Computed values

Formula  Space group  Functional  Remark  E_f [eV per atom]
cobalt nickel silicide CoNi₄Si₅  Cmmm  SCAN  doubtful: it includes the strain energy of another functional's geometry  -0.34